- C1 Ge1 Si1 (No. 156), -2% uniaxial strain along [0001]: GGA-PBEsol (remark: without LO-TO splitting) top zone-centre optical mode 747 cm⁻¹
- Be5 Cd1 S4 Te2 (No. 156): GGA-PBEsol (remark: without LO-TO splitting) top zone-centre optical mode 630 cm⁻¹
- Pb4MgS5 (R-3m), at 0.5 GPa: HSE (remark: without LO-TO splitting) top zone-centre optical mode 290 cm⁻¹
- Cu1 Rh1 Zr4 (No. 65): GGA-PBEsol (remark: without LO-TO splitting) top zone-centre optical mode 230 cm⁻¹
- C4 Si1 Ta1 V2 (No. 156), at 4.5 GPa: r²SCAN (remark: without LO-TO splitting) top zone-centre optical mode 748 cm⁻¹
- C2 Ge1 Si4 Sn5 (No. 8), +2% biaxial strain in the (001) plane: PET-MAD-S 1.6 (machine-learned potential) (remark: without LO-TO splitting) top zone-centre optical mode 764 cm⁻¹
- S1 Te1 W1 (No. 160), +2% biaxial strain in the (0001) plane: BEEF-vdW (remark: without LO-TO splitting) top zone-centre optical mode 373 cm⁻¹
- InPO4 (F-43m): GGA-PBEsol (remark: without LO-TO splitting) top zone-centre optical mode 1113 cm⁻¹
- FrAgF5 (C2/m): HISS (remark: without LO-TO splitting) top zone-centre optical mode 642 cm⁻¹
- Cu1 S3 Si1 (No. 12): r2SCAN+rVV10 (remark: without LO-TO splitting) top zone-centre optical mode 582 cm⁻¹
- Si3 Sn1 (No. 187): PET-OMAD-S (machine-learned potential) (remark: without LO-TO splitting) top zone-centre optical mode 450 cm⁻¹
- Al3 As1 B1 P3 (No. 6): optB88-vdW (remark: without LO-TO splitting) top zone-centre optical mode 594 cm⁻¹
- As2 S1 Se2 (No. 166), -3% biaxial strain in the (0001) plane: rVV10 (remark: without LO-TO splitting) top zone-centre optical mode 262 cm⁻¹
- PtIn2 (Fm-3m), +3% shear strain between [110] and [001]: r²SCAN (remark: without LO-TO splitting) top zone-centre optical mode 140 cm⁻¹
- Cs2 K1 Rb1 Se2 (No. 115): HSE03+SOC (remark: without LO-TO splitting) top zone-centre optical mode 106 cm⁻¹
- Ga1 Ir3 Y2 (No. 166): PET-OMat-S (machine-learned potential) (remark: without LO-TO splitting) top zone-centre optical mode 267 cm⁻¹
- Rh2 Sc1 Si2 (No. 139): LDA (remark: without LO-TO splitting) top zone-centre optical mode 534 cm⁻¹
- Ca1 Ir2 Ti2 (No. 139), at 5 GPa: HSE (remark: without LO-TO splitting) top zone-centre optical mode 318 cm⁻¹
- BaMgIn3 (I-4m2), -0.5% biaxial strain in the (001) plane: SevenNet-0 (machine-learned potential) (remark: without LO-TO splitting) top zone-centre optical mode 167 cm⁻¹
- Ir3S8 (R-3): r²SCAN (remark: without LO-TO splitting) top zone-centre optical mode 433 cm⁻¹
- chalcopyrite BeSiP2: GGA-PBEsol (remark: without LO-TO splitting) top zone-centre optical mode 606 cm⁻¹
- Cl1 H3 Si1 (No. 31): r2SCAN+D3(BJ) (remark: without LO-TO splitting) top zone-centre optical mode 2289 cm⁻¹
- Mg4Au2In (R-3m): GGA-PBEsol (remark: without LO-TO splitting) top zone-centre optical mode 273 cm⁻¹
- MgZnHgO3 (P2/m), -1% uniaxial strain along [001]: GGA-PBEsol (remark: without LO-TO splitting) top zone-centre optical mode 678 cm⁻¹
- Al1 Cl2 F4 Tl1 (No. 12): GGA-PBEsol (remark: without LO-TO splitting) top zone-centre optical mode 629 cm⁻¹
- CsK2Na2H5 (C2/m): GGA-PBEsol (remark: without LO-TO splitting) top zone-centre optical mode 777 cm⁻¹
- I1 O3 Rb1 (No. 31): PBEsol+D3(BJ) (remark: without LO-TO splitting) top zone-centre optical mode 692 cm⁻¹
- Cd1 O6 Sn1 Te1 (No. 149): HSE (remark: without LO-TO splitting) top zone-centre optical mode 708 cm⁻¹
- Au1 Cu4 (No. 87): r²SCAN (remark: without LO-TO splitting) top zone-centre optical mode 209 cm⁻¹
- K1 Mg4 Sb3 (No. 123): r²SCAN (remark: without LO-TO splitting) top zone-centre optical mode 280 cm⁻¹
- InAl2PAs2 (Immm), on the lattice of GaAl2PAs2: GGA-PBEsol (remark: without LO-TO splitting) top zone-centre optical mode 321 cm⁻¹
- Ag1 Bi1 O1 Se1 (No. 129): MACE-MPA-0+D3(BJ) (machine-learned potential) (remark: without LO-TO splitting) top zone-centre optical mode 392 cm⁻¹